| crystal | space group | case | functional | E(ε) − E(0) [meV/atom] | σ_uniaxial (tensile > 0) [GPa] |
|---|---|---|---|---|---|
| O2Sc2Se | P-3m1 | -1% [0001] uniaxial strain | r²SCAN | 0.939 | -1.959 |